MnSc4CuSe8 (space group R3m, no. 160) by HSE06 -> E_f -1.50 eV atom⁻¹
calcium pyrotantalate (space group P21, no. 4) by LDA (remark: doubtful: it includes the strain energy of another functional's geometry) -> E_f -3.45 eV atom⁻¹
Mg4Sc5Ni (space group P4/mmm) by r2SCAN+rVV10 -> E_f -0.13 eV atom⁻¹
CoMoGe (space group Pnma, no. 62) by PET-OMat-S (machine-learned potential) -> E_f -0.16 eV atom⁻¹
SnIrRuMg (space group F-43m, no. 216) by MS-B86bl -> E_f -0.29 eV atom⁻¹
ZnPt4Mn (space group P4/mmm, no. 123) by PET-OMat-S (machine-learned potential) (remark: not the ground state) -> E_f -0.36 eV atom⁻¹
Sn3SSe5 (space group Cm, no. 8) by rev-vdW-DF2 -> E_f -0.37 eV atom⁻¹
Cd7S2Se2Te3 (space group R3m) by r2SCAN-L (remark: doubtful: it includes the strain energy of another functional's geometry) -> E_f -0.62 eV atom⁻¹
NaAgGa2Te4 (space group I-42m) by PBEsol -> E_f -0.32 eV atom⁻¹
SnSTe (space group Pm), Pm order with 43% unlike pairs by HSE06 (remark: doubtful: it includes the strain energy of another functional's geometry) -> E_f -0.19 eV atom⁻¹
PtCo3Al4 (space group P4/mmm) by r2SCAN -> E_f -0.66 eV atom⁻¹
Al6MnLa (space group P4/mmm, no. 123), ferromagnetic by HSE06 (remark: doubtful: it includes the strain energy of another functional's geometry) -> E_f -0.23 eV atom⁻¹